Simulation summary

DFT (r2SCAN) gives Ni substituting for Co in full-Heusler MnCo2Al (with 25% nickel) a density of states within about 0.4 eV of the Fermi level of 0.413 states/eV per atom, a spin polarisation near the Fermi level of 48.79 %, a net spin moment of the cell of 9.031 μB and a largest spin moment on one atom of 3.014 μB.